First-principles data

Formula, System, Method, Remark, Average length of the bonds undergoing the stretching vibration [Å], Cartesian interatomic force constant along the bond [eV/Å²]
(101)-oriented alpha-cristobalite SiO2 with 4.9 Q3 Si-OH surface sites per nm², "band of the Si-O stretch of OH bonded to Hf and Si (one mode per cell) at the reacting site after the step O-HfCl(OH)2* + H2O → O-Hf(OH)3* + HCl (earlier: HfCl4 binds at O-H and loses Cl as HCl, then H2O replaces the grafted group's Cl with OH, releasing HCl (twice)), computational cell 1.6 nm² in area", r2SCAN+rVV10, the product may have lower forms, 1.668, 19.9